Simulation summary

Q: What does r2SCAN give for an In atom (bonded to 5 O; 2.98 Å from the defect) at interstitial H (charge -1; as a hydroxyl; nearest metals In at 2.6 Å, In at 2.7 Å, Ga at 2.8 Å, In at 2.8 Å and In at 3.0 Å) in amorphous InGaZnO4 (cooled at 270 K/ps) (remark: such values missed their lab check, which had only other elements; a learned potential made the glass; metals trap two of the electrons, and in HSE06 such forms are almost never as stable as charge +1; includes a lasting rearrangement of the glass; the sign means little, as η is near 1)?
A: The nuclear quadrupole interaction constant C_Q(¹¹⁵In) is -145 MHz and the EFG asymmetry parameter η is 0.92.